Task: estimate the rev-vdW-DF2 result for trigonal AlPSiS [P3m1].
Answer: electron effective mass 0.50 m_e

Task: estimate the HSE06 hybrid DFT result for tetragonal PdSr2H4 [I4/mmm].
Answer: electron effective mass 0.41 m_e